Computed values

| Formula | Case | Theory | Remark | Result |
|---|---|---|---|---|
| Hf on Si's site near the interface of orthorhombic Hf0.5Zr0.5O2(100) on amorphous SiO2 | 2.1 Å into the amorphous SiO2 from interface 2, at a site bonded to 4 O | HSE | one site in one model; a metastable level; includes a wider rearrangement of the stack; involves a charge at which the stack's own anions bond to each other; not converged with the cell's size; its depth differs with its charge; this method missed its lab check | (+4/+3) charge transition level above the VBM of orthorhombic Hf0.5Zr0.5O2 1.67 eV; EC − ε(+4/+3) for orthorhombic Hf0.5Zr0.5O2 3.89 eV; (+4/+3) charge transition level above the VBM of amorphous SiO2 2.18 eV; trap level (+4/+3) below EC of a-SiO2 5.29 eV; (+3/+2) charge transition level above the VBM of orthorhombic Hf0.5Zr0.5O2 1.26 eV; EC − ε(+3/+2) for orthorhombic Hf0.5Zr0.5O2 4.31 eV |
| near-interface H interstitial in the o-Hf0.5Zr0.5O2(100)/a-Al2O3 stack | 0.9 Å into the orthorhombic Hf0.5Zr0.5O2 from interface 2, bonded to 1 O at charge +1, bonded to 1 Al + 1 Hf + 1 Zr at charge -1 | HISS | one site in one model; a metastable level in HSE06; the H stays a proton, with its electrons on the stack's own atoms; the same calculation in HSE06 missed its lab check | (+1/0) charge transition level above the VBM of orthorhombic Hf0.5Zr0.5O2 5.70 eV; (0/-1) charge transition level above the VBM of orthorhombic Hf0.5Zr0.5O2 3.06 eV |